{"formula": "TiSeS", "sg": "No. 62", "xc": "r2SCAN+rVV10", "atomic volume [Å3/atom]": 21.2}
{"formula": "Ba4Nd2Cu5TaO14", "sg": "No. 123", "xc": "r2SCAN", "atomic volume [Å3/atom]": 14.2}
{"formula": "ScTi4N4", "sg": "No. 87", "xc": "r2SCAN", "atomic volume [Å3/atom]": 10.9}
{"formula": "RbMnCoAs2", "sg": "I-4m2", "xc": "r2SCAN", "atomic volume [Å3/atom]": 22.7}